Calculations on an O atom (bonded to 1 In, 1 Ga and 1 Zn; 2.74 Å from the defect) at an O vacancy holding one H (charge +1; as H on metal; the missing O was bonded to 1 In, 1 Ga and 1 Zn; nearest metals Ga at 2.0 Å, Zn at 2.0 Å, In at 2.5 Å, Zn at 3.2 Å and In at 3.4 Å) in amorphous InGaZnO4 with r2SCAN (remark: not checked against measurements; a learned potential made the glass; without the cell's charged background, about 0.2 eV higher per unit of positive charge; with the core hole its sign may differ) yield an initial-state oxygen 1s core-electron binding energy minus its mean value in the film without defects of 0.08 eV and a change in the atom's initial-state O 1s binding energy on introducing the defect of 0.20 eV.